DFT results

* bare Ru(0001), reaction Hf(OtBu)4 → C16H35HfO4* + H* (by C-H scission; Hf(OtBu)4 = tetrakis(tert-butoxo)hafnium) at a full inhibitor layer of butanethiol (bound by BuSH → C4H9S* + ½ H2; 5.7 per nm²), 1.57 nm² cell: optB88-vdW//r²SCAN+rVV10 (remark: not checked against measurements; from a constrained structure, not a true saddle; the inhibitors move aside, over an unknown barrier) transition-state energy relative to the separated reactants 4.00 eV, activation barrier from the adsorbed state 5.08 eV, change in transition-state energy on inhibition, inhibited minus uninhibited, most favourable site on each surface 5.72 eV
* a-SiO2 slab with 4.1 surface OH per nm², reaction O-[C4H12NSi]* + Ta(NMe2)5 → O-Ta(NMe2)4* + [C4H12NSi]NMe2 (Ta(NMe2)5 = pentakis(dimethylamido)tantalum) at a full inhibitor layer of bis(dimethylamino)dimethylsilane (bound by SiMe2(NMe2)2 + H* → SiC4H12N* + C2H7N; 2.1 per nm²), 1.45 nm² cell: HSE06-D3(BJ)//r²SCAN+rVV10 (remark: not checked against measurements; a higher saddle may lie on the way; an unconfirmed saddle; one patch of a glass that a learned potential made; the slab has a lower form) transition-state energy relative to the separated reactants 2.64 eV, activation barrier from the adsorbed state 3.52 eV
* HfSiO4 (amorphous), reaction Hf-O + HCl → Hf-Cl + H-O of one molecule with one Hf-O bond, at one 1.99 Å bond picked for a low transition state, with the attacked Hf bonded to 5 O, and the leaving O to 1 Si and 1 Hf at an angle of 109° to the bond: r²SCAN+rVV10 (remark: barely checked against measurements; a learned potential made the glass; probably about 0.2 eV too low, to judge by coupled cluster on molecules; the search is unsure in glasses with a metal; the attacked bond doesn't fully break) TS energy (relative to the isolated molecule and bare glass) -0.32 eV, activation energy relative to the molecule's lowest-energy state next to the bond 0.21 eV
* NH2/NH-terminated amorphous Si3N4 (4.3 NH2/nm², 4.3 NH/nm²), reaction N-H* + MoO2Cl2 → N-MoO2Cl* + HCl at a full inhibitor layer of pinacolborane (bound by HBpin + H* → BC6H12O2* + H2; 1.7 per nm²), 1.16 nm² cell: r²SCAN+rVV10 (remark: not checked against measurements; an unconfirmed saddle; its edge-sharing tetrahedra may be unusually reactive; one patch of a glass that a learned potential made; the slab has a lower form) transition-state energy relative to the separated reactants 0.33 eV, activation barrier from the adsorbed state 1.24 eV
* clean (110) facet of W, reaction Hf(NEtMe)4 → C12H31HfN4* + H* (by C-H scission; Hf(NEtMe)4 = tetrakis(ethylmethylamido)hafnium) at a full inhibitor layer of pyridine (bound by pyridine → C5H4N* + ½ H2; 4.7 per nm²), less one molecule per cell,, 1.48 nm² cell: rev-vdW-DF2//r²SCAN+rVV10 (remark: not checked against measurements; the inhibitors move aside, over an unknown barrier) transition-state energy relative to the separated reactants 0.76 eV, activation barrier from the adsorbed state 1.69 eV, change in transition-state energy on inhibition, inhibited minus uninhibited, most favourable site on each surface 3.58 eV, final-state energy with products adsorbed, relative to reactants at infinite separation -0.21 eV
* a-Al2O3 slab with 7.2 surface OH per nm², reaction O-H* + Hf(NMe2)4 → O-Hf(NMe2)3* + HNMe2 (Hf(NMe2)4 = tetrakis(dimethylamido)hafnium) at a full inhibitor layer of acetylacetone (enol) (bound by Hacac + OH* → C5H7O2* + H2O; 3.6 per nm²), 1.11 nm² cell: ωB97M-V//r²SCAN+rVV10 (remark: not checked against measurements; from a constrained structure, not a true saddle; one patch of a glass that a learned potential made; the slab has a lower form) transition-state energy relative to the separated reactants 0.54 eV, activation barrier from the adsorbed state 1.39 eV
* adsorbate-free Si(001)-(2×1), reaction PH3(g) → PH2* + H* (dissociative adsorption) at neighbouring atoms of two dimers in one row (bare Ge and bare Ge), 2.36 nm² cell: r²SCAN+rVV10 (remark: this method missed its lab check on barriers; a higher saddle may lie on the way; the path was followed in a higher electronic state) transition-state energy relative to the separated reactants -0.24 eV, ΔE‡_rev 1.27 eV
* clean (111) facet of Cu, reaction [C2H3O2]* + Zr(NMe2)4 → NMe2* + [C2H3O2]Zr(NMe2)3* (Zr(NMe2)4 = tetrakis(dimethylamido)zirconium) at a full inhibitor layer of acetic acid (bound by AcOH → C2H3O2* + ½ H2; 6.7 per nm²), less one molecule per cell,, 1.48 nm² cell: rev-vdW-DF2//r²SCAN+rVV10 (remark: not checked against measurements; from a constrained structure, not a true saddle; the top may be a constrained point on the way into the layer) transition-state energy relative to the separated reactants 0.10 eV
* clean (110) facet of Mo, reaction MoO2Cl2 → MoO2Cl2* (between the inhibitors) at a full inhibitor layer of butylamine (bound by BuNH2 → C4H10N* + ½ H2; 5.9 per nm²), less one molecule per cell,, 1.54 nm² cell: r²SCAN+rVV10 (remark: not checked against measurements; the inhibitors move aside, over an unknown barrier; the top may be a constrained point on the way into the layer) transition-state energy relative to the separated reactants 0.14 eV
* SiOCN (amorphous, 11 at% H, model formula Si40O40N18C10H14), reaction Si-C + H2O → Si-OH + H-C of one molecule with one Si-C bond, at one 1.98 Å bond picked for a low transition state, with the attacked Si bonded to 3 O and 1 C, and the leaving C to 2 H and 2 Si at angles of 101°, 102° and 140° to the bond: r²SCAN on r²SCAN+rVV10 geometries (remark: barely checked against measurements; the glass is a bond-switching model; probably about 0.2 eV too low, to judge by coupled cluster on molecules) TS energy (relative to the isolated molecule and bare glass) 0.84 eV, activation energy relative to the molecule's lowest-energy state next to the bond 0.52 eV
* amorphous Si4O5N2, reaction Si-O + H2O → Si-OH + H-O of one molecule with one Si-O bond, at one 1.62 Å bond picked as typical, with the attacked Si bonded to 3 O and 1 N, and the leaving O to 2 Si at an angle of 124° to the bond: rev-vdW-DF2 on r²SCAN+rVV10 geometries (remark: barely checked against measurements; a learned potential made the glass; probably about 0.2 eV too low, to judge by coupled cluster on molecules; the attacked bond doesn't fully break; a higher saddle may lie on the way) TS energy (relative to the isolated molecule and bare glass) 1.31 eV, activation energy relative to the molecule's lowest-energy state next to the bond 1.77 eV
* clean TiN(100), reaction RuO4 → RuO2* + O* + O* (in which further bonds part too), 1.16 nm² cell: optB88-vdW//r²SCAN+rVV10 (remark: r2SCAN+rVV10 missed its lab check on barriers; a higher saddle may lie on the way; other bonds change too) transition-state energy relative to the separated reactants -6.07 eV